DFT results

atomic C on Al–Co-terminated CoAl(110) in the presence of 6.6 adsorbed Al(CH3) per nm², surface cell area 0.91 nm²
functional: rev-vdW-DF2
remark: this method missed its lab check on clean surfaces
energy of formation from CH4(g) and H2(g): 2.03 eV
E_ads − E_ads(clean surface), positive if weaker: 0.56 eV

O interstitial near the amorphous Al2O3/amorphous InGa3Zn2O8 interface, 1.9 Å into the amorphous InGa3Zn2O8 from interface 1, bonded to 2 Ga + 1 Zn at charge +1, bonded to 1 Ga + 1 In + 1 Zn at charge -2, Fermi level at the VBM of amorphous InGa3Zn2O8, against O2 molecules
functional: hybrid DFT (HSE06)
remark: one site in one model; includes a wider rearrangement of the stack; the defect moves or rebonds away from this site; not converged with the cell's size; not checked against measurements
formation energy, charge state -2: 4.54 eV

adsorbed CH3CH2O on Ru(0001) with preadsorbed PF3 at 2.9 per nm², surface cell area 1.02 nm²
functional: rev-vdW-DF2
remark: this method missed its lab check on clean surfaces
formation energy relative to CH4(g), H2O(g) and H2(g): 0.64 eV
E_ads − E_ads(clean surface), positive if weaker: -0.06 eV

Al(CH3)Cp adsorbed on Al-terminated Ni2Al3(10-11)
functional: rev-vdW-DF2
remark: this method missed its lab check
formation energy referenced to solid Al and gas-phase CH4 and H2: 5.23 eV

In on Al's site near the interface of Al2O3 on As-terminated In0.5Ga0.5As(001), 5.1 Å into the amorphous Al2O3 from interface 1, the upper As-terminated (001) face of In0.5Ga0.5As against Al2O3, at a site bonded to 5 O, Fermi level at the VBM of In0.5Ga0.5As, against tetragonal In and fcc Al
functional: DFT (r2SCAN)
remark: one site in one model; not converged with the cell's size; not checked against measurements
formation energy, charge state 0: 4.11 eV

atomic H on N-precovered Ir(111) (3.9 N/nm²), surface cell area 1.03 nm²
functional: RPBE//rev-vdW-DF2
remark: the same calculation in rev-vdW-DF2 missed its lab check on clean surfaces
formation energy relative to H2(g): -0.29 eV
E_ads − E_ads(clean surface), positive if weaker: 0.09 eV

cyclo-C(CC)CCHCHCH adsorbed on the Al/Ru-terminated RuAl(110) surface
functional: optB88-vdW//rev-vdW-DF2
remark: the same calculation in rev-vdW-DF2 missed its lab check
energy of formation from CH4(g) and H2(g): 8.18 eV

O vacancy near the interface of monoclinic-phase ZrO2(001) on an amorphous SiO2 layer, 0.5 Å into the monoclinic ZrO2 from interface 2, at a site bonded to 1 Si + 2 Zr, Fermi level at the VBM of monoclinic ZrO2, against O2 molecules
functional: HISS
remark: one site in one model; not checked against measurements
formation energy, charge state +1: 2.08 eV
formation energy, charge state 0: 6.19 eV